Calculated properties

A neutral Y atom on Al's site in AlN(000-1) covered with H (H on three top atoms in four, 1.00 nm² cell) was studied in r²SCAN+rVV10, where its change in the cell's outward dipole (with Y in the second atomic layer, from the slab with Y in the sixth atomic layer) equals 0.00 e Å.